DFT results

* RbCl(100) contacted by TiAl(110): r2SCAN+rVV10 with HSE06 band edges (remark: this method failed a lab check: a barrier's change between two metals on one substrate) Schottky barrier height for electrons 1.37 eV, Schottky barrier height for holes 4.92 eV